Calculated properties

Within transition-state theory on rev-vdW-DF2//r²SCAN+rVV10 (no better than guessing on published processes), the initial uptake of TaCl5 after the inhibitor aniline (100 Pa; a full layer wherever it stays) on clean Ru(0001) compared with amorphous SiO$_{2}$ with an OH density of 4.1 nm⁻² (precursor partial pressure 10 Pa) (remark: this method missed its lab check on sticking probabilities; first steps on ideal surfaces, not a film's selectivity; one patch of a glass that a learned potential made; the slab has a lower form; this approach missed its lab check on selectivity; uptake on Ru(0001) may be too high) is found to have a log10[uptake rate on Ru(0001) / uptake rate on SiO$_{2}$] at 250 °C of 0.4 and a log10[uptake rate on Ru(0001) / uptake rate on SiO$_{2}$] at 400 °C of 0.4.